Simulation summary

Compound	Symmetry	Theory	Resistivity × MFP, worst axis [×10⁻¹⁶ Ω m²]
Sr3NiTc2O9	P-3m1	r2SCAN+U	291